crystal; system; method; remark; frequency of resonant phonon scattering [THz]
4H-carborundum; Zn at the C position, 4H, C(h) site, q = -1, S = 1/2; HSE06 (partly with r2SCAN force constants) + T-matrix; "not checked against measurements; the defect's scattering is probably a little low; a weak resonance can come from the cell's size; leaves out scattering by the defect's spin or reorientation; rough, as its electronic state depends on the k-points"; 2.7